When Br3 K4 Sb3 (Cm, no. 8) is calculated with SCAN, the density of states within about 0.2 eV of the Fermi energy is 0.339 states/eV per atom.